DFT results

Q: What does r²SCAN give for hexagonal IrRhNi<sub>6</sub> (P-6m2, hexagonal)?
A: The Fermi-level DOS projected onto Ni 3d orbitals (per eV per Ni atom) is 1.37, the Fermi-level DOS projected onto Rh 4d orbitals (per eV per Rh atom) is 1.04 and the Fermi-level DOS projected onto Ir 5d orbitals (per eV per Ir atom) is 0.89.

Task: estimate the r²SCAN result for trigonal ScY<sub>3</sub>C<sub>2</sub>S<sub>2</sub> (P3m1, trigonal).
Answer: elastic tensor component C<sub>11</sub> 219 GPa, elastic tensor component C<sub>12</sub> 67.9 GPa, elastic tensor component C<sub>13</sub> 53.9 GPa, elastic tensor component C<sub>33</sub> 248 GPa, elastic tensor component C<sub>44</sub> 76.5 GPa and elastic tensor component C<sub>14</sub> 6.4 GPa

Q: What does r²SCAN give for tetragonal AuLa<sub>5</sub>Ge<sub>2</sub> (I4/mcm, tetragonal)?
A: The magnetic moment at the Ge site is -0.03 μB.

Q: What does r2SCAN+rVV10 shifted to the HSE06 gap give for Rb2PtSe2 (Immm)?
A: The calculated absorption onset relative to the band gap is 0.69 eV, the absorption threshold for vertical transitions at α = 10 μm⁻¹ is 3.25 eV, the absorption coefficient at 589 nm from direct transitions is 0.00 per μm and the limiting efficiency of a 0.5-micrometre-thick solar cell based on the direct absorption spectrum is 5.3 %.

Q: What does r2SCAN+rVV10 give for Ba2GaSb2 (Ibam)?
A: The B<sub>0</sub> is 35 GPa.

Q: What does r2SCAN+rVV10 give for rhombohedral HfLa<sub>3</sub>Rb<sub>3</sub>S<sub>8</sub> (R-3m, rhombohedral)?
A: The mean Bader charge on rubidium atoms is 0.81 e, the mean Bader charge on lanthanum atoms is 1.92 e, the mean Bader charge on hafnium atoms is 2.28 e and the mean Bader charge on sulfur atoms is -1.31 e.

Q: What does r2SCAN+rVV10 give for Ra3Mn2S6 (I4/mmm)?
A: The bandgap calculated with spin–orbit coupling (SOC) is 0.00 eV.

Q: What does r2SCAN shifted to the HSE06 gap give for triclinic KNa<sub>2</sub>P<sub>3</sub>O<sub>6</sub>N<sub>3</sub>H<sub>3</sub>·2H<sub>2</sub>O (P-1, triclinic)?
A: The long-wavelength index of refraction is 1.57, the ion-clamped dielectric constant is 2.47, the index of refraction n for 589 nm light is 1.58, the long-wavelength birefringence is 0.025, the birefringence (λ = 589 nm) is 0.025 and the Abbe number (ν<sub>d</sub>) is 73.

Task: estimate the r²SCAN result for monoclinic Y<sub>6</sub>GeSi<sub>2</sub>Se<sub>3</sub> (C2/m, monoclinic).
Answer: interband contribution to ε<sub>2</sub> at 0.5 eV 14, interband contribution to ε<sub>2</sub> at 0.75 eV 13, interband contribution to ε<sub>2</sub> at 1 eV 13, interband contribution to ε<sub>2</sub> at 1.25 eV 13, interband contribution to ε<sub>2</sub> at 1.5 eV 13 and interband contribution to ε<sub>2</sub> at 2 eV 9.8

Q: What does r²SCAN give for La3Al4 (Immm)?
A: The ρ × λ (worst axis) is 66.1 ×10⁻¹⁶ Ω m².

Q: What does r2SCAN+U give for orthorhombic CrGaCdO<sub>4</sub> (Imma, orthorhombic)?
A: The net magnetization is 0.00 μ_B/atom.

Q: What does r2SCAN+rVV10 give for hexagonal ordered SrAuSb<sub>0.5</sub>P<sub>0.5</sub> (P-6m2, hexagonal)?
A: The unscreened Drude plasma frequency ħω_p is 1.67 eV, the lowest unscreened intraband plasma energy over electric-field directions is 0.23 eV, the first (lowest) plasmon energy is 12.50 eV, the fraction of incident sunlight absorbed by an opaque specimen is 60 %, the visible transmittance T<sub>vis</sub> at a film thickness of 10 nm is 23 % and the spectral width of the indefinite-permittivity range is 0.00 eV.